Q: What does PBEsol give for W diffusion along the Σ5 (001) twist grain boundary in bcc Mo (remark: the same calculation in r2SCAN missed its lab check)?
A: The W_Mo–V_Mo pair migration barrier along [310] is 1.06 eV, the W_Mo–V_Mo pair migration barrier along [-130] is 1.06 eV, the W interstitial/interstitialcy migration energy, [310] direction is 1.46 eV and the W interstitial/interstitialcy migration energy, [-130] direction is 1.46 eV.

Q: What does HSE06 give for S on N's site next to a vacancy of Al in wurtzite AlN in P63mc (charge +1, spin 3/2, about Cs symmetry, nucleus: Al with 4 N at 1.88 to 1.90 Å, 1.88 Å from the atom with the most spin) (remark: the ground state is unsure; the isotropic part lacks core polarization)?
A: The smallest-magnitude principal component of A(²⁷Al) is -8.81 MHz, the intermediate-magnitude principal value of the ²⁷Al hyperfine tensor is -9.67 MHz and the largest-magnitude principal value of the ²⁷Al hyperfine tensor is -9.72 MHz.

Task: estimate the rev-vdW-DF2 result for a single B adatom on bare tetragonal W2N(001), of the β-Mo2N type (remark: not checked against measurements; the surface is metastable, as it has a lower form; one such structure, met by chance).
Answer: adsorption energy relative to the gas-phase atom after incorporation into or restructuring of the surface -7.061 eV

Q: What does HISS give for interstitial O near the interface of amorphous SiO2 on amorphous InGaZnO4 (5.7 Å into the amorphous InGaZnO4 from interface 1, bonded to 1 In + 1 O + 1 Zn at charge +2, bonded to 2 Ga + 1 In + 1 Zn at charge -2, Fermi level at the VBM of amorphous InGaZnO4, against O2 molecules) (remark: one site in one model; includes a wider rearrangement of the stack; the defect moves or rebonds away from this site; not converged with the cell's size; its depth differs with its charge; not checked against measurements)?
A: The ΔEf, charge state -2 is 6.16 eV.

Task: estimate the ωB97M-V/SMD//B3LYP-D4 with 12 explicit outer waters plus a DLPNO-CCSD(T) correction found without them result for the aqueous equilibrium [Zr(OH)2(H2O)6]²⁺ + C2H6O2 ⇌ [Zr(C2H5O2)(OH)(H2O)5]²⁺ + 2 H2O (ligand, in any protonation state: ethylene glycol) (remark: not checked against measurements, and ωB97M-V/SMD's mean absolute error on binding constants is 2.5 log units).
Answer: log K at 25 °C 1.7

Q: What does transition-state theory on rev-vdW-DF2//r²SCAN+rVV10 give for the reaction O-H* + SiH2Cl2 → O-SiH2Cl* + HCl (first ligand exchange) on non-crystalline InGaZnO4 bearing 6.9 surface OH groups per nm² (in-plane supercell area of 1.16 nm²) (remark: r2SCAN+rVV10 missed its lab check on barriers; a higher saddle may lie on the way; one patch of a glass that a learned potential made)?
A: The common logarithm of the rate coefficient in s⁻¹ for reaction from the adsorbed state at T = 300 °C is 8.2 and the common logarithm of the rate coefficient in s⁻¹ for reaction from the adsorbed state at T = 400 °C is 9.0.

Task: estimate the HSE06 result for Ga on Si's site next to interstitial Mn in diamond cubic Si in Fd-3m (charge 0, spin 2, about Cs symmetry, nucleus: Si with 4 Si at 2.33 to 2.36 Å, 4.82 Å from the atom with the most spin, mean of 2 alike) (remark: the isotropic part lacks core polarization).
Answer: weakest principal silicon-29 hyperfine coupling -3.88 MHz, ²⁹Si hyperfine parameter A2 (principal values ordered by magnitude) -3.95 MHz and largest-magnitude principal value of the ²⁹Si hyperfine tensor -6.39 MHz

Task: estimate the LAK with a full core hole on r²SCAN geometries result for an O atom (neighbours Zn at 1.88 Å (which has 4 O), In at 2.07 Å (5 O), In at 2.09 Å (6 O)) in In-Ga-Zn oxide (amorphous, 2:3:1 metal atomic ratio) (quenched, defect-free, sample ID 4, 1 eV broadening applied, energy calibrant: measured ZnO peak) (remark: such values missed their lab check; a learned potential made the glass).
Answer: oxygen K-edge photoabsorption onset (defined by σ reaching 0.25 Mb) 531.42 eV, O K-edge XAS intensity-weighted average energy (IWAE, 528–548 eV) 538.47 eV, O K-edge XAS peak position (1st of 4 peaks) 533.4 eV, O K-edge photoabsorption peak location (no. 2 of 4) 536.6 eV, E_peak (O K-edge absorption, peak 3 of 4) 540.5 eV and position of the 4th of 4 absorption peaks at the O K edge 543.6 eV

Q: What does r²SCAN give for a Ga atom (bonded to 4 O and 1 H; to 4 O without the defect; 1.81 Å from the defect) at an O vacancy with one H 2.1 Å away (charge -1; as H on metal; the missing O was bonded to 3 Ga; the metals nearest to the vacant site are Ga at 1.5 Å, Ga at 1.7 Å, Ga at 2.5 Å, Ga at 3.5 Å and Zn at 3.5 Å) in non-crystalline Ga-Zn oxide of metal composition Ga:Zn = 5:1 (remark: such values missed their lab check; a learned potential made the glass; metals trap two of the electrons)?
A: The ⁷¹Ga C_Q is -17.5 MHz and the quadrupole asymmetry parameter η is 0.54.

Q: What does HSE06-D3(BJ)//r²SCAN+rVV10 give for the etch step H(g) → H (on the site's neighbour Si), with none of the surface's bonds parted (the first reaction of H• near the Si-Si back bond of (*Si)2SiH2; once the site has reacted with 1 H2) on (2×1) Si0.5Ge0.5(100) with one hydrogen atom chemisorbed on each atom of the surface dimers (near the site: one Si that starts bonded to Si at 2.35, Si at 2.36, Si at 2.39 and Ge at 2.41 Å, 1.22 nm² cell) (remark: not checked against measurements; one random arrangement of the alloy)?
A: The reaction energy from separated reactants to product is -0.66 eV.

Q: What does rev-vdW-DF2 give for HI(ads) on F-precovered Ru(0001) with an F areal density of 11.8 × 10^14 cm⁻² (in-plane cell area 1.02 nm²)?
A: The closest I(ads)–Ru(surf) contact is 2.71 Å and the adsorbate I–H bond length is 1.65 Å.

Q: What does r²SCAN+rVV10 give for a C atom (bonded to 2 H, N and C; one of 2 alike) of intact adsorbed SiH3(NEt2) on hydroxylated (-111) face of monoclinic-phase HfO2 bearing 2.3 terminal and 2.3 bridging OH groups per square nanometer (adsorbed at a surface density of 0.76 × 10¹⁴ per cm²)?
A: The internuclear distance of the carbon-hydrogen bond is 1.09 Å, the internuclear distance of the carbon-nitrogen bond is 1.49 Å, the C–C bond length is 1.52 Å and the z − z(top heavy atom of the adsorbate-free surface) is 1.2 Å.

Task: estimate the optB88-vdW//rev-vdW-DF2 result for the surface reaction SiHCl3* → SiCl3* + H* over PtSi(011), Si-terminated, axes b < a < c, with a preadsorbed F density of 5.1 per nm² (in-plane cell area 1.58 nm²) (remark: the same calculation in rev-vdW-DF2 missed its lab check on clean surfaces' barriers; it binds differently on the clean surface).
Answer: ΔΔE_TS (covered − clean, each vs. gas phase) 0.51 eV

Task: estimate the harmonic transition-state theory on RPBE//rev-vdW-DF2 result for the reaction NiCl2* → NiCl* + Cl* on Ni-terminated δ-Ni2Si(100) (axes b < a < c) precovered with 5.7 Cl per nm² (in-plane cell area 1.05 nm²) (remark: the saddle has no imaginary mode on a rigid slab).
Answer: base-10 logarithm of the reaction probability per incident gas molecule at 300 °C, if not blocked by the layer 0.0

Q: What does r²SCAN give for interstitial O near the a-La2O3/a-SiO2 interface (depth 3.3 Å in a-La2O3 from interface 1, q = 0: 3 La and 1 O neighbours, q = -2: 4 La neighbours, EF = E_VBM(a-La2O3), referenced to gas-phase O2) (remark: one site in one model; the defect moves or rebonds away from this site; not checked against measurements)?
A: The ΔEf, charge state -1 is 0.80 eV.

Q: What does r²SCAN+rVV10 on rescaled r²SCAN geometries give for nitrogen trapped by the vanadium vacancy in vanadium aluminum carbide in P6_3/mmc (remark: not checked against measurements)?
A: The base-10 logarithm of the number of vacancies per host atom needed to bind half of the nitrogen atoms at 100 °C is -3.0, the base-10 logarithm of the number of vacancies per host atom needed to bind half of the nitrogen atoms at 400 °C is -2.3 and the base-10 logarithm of the number of vacancies per host atom needed to bind half of the nitrogen atoms at 800 °C is -2.0.